The (010) surface of R-Nb2O5 (C2/m) (5.7 Å film) was studied in r2SCAN, where its calculated smallest direct gap equals 2.955 eV. Measurements on bulk Nb2O5 (orthorhombic, Pbam) find a band gap of 3.5 eV.
Within HISS, a (001) slab of UPb$_2$TeO$_8$ (P2$_1$/c, monoclinic) (d$_{slab}$ = 4.0 Å) is found to have a calculated smallest direct gap of 4.533 eV.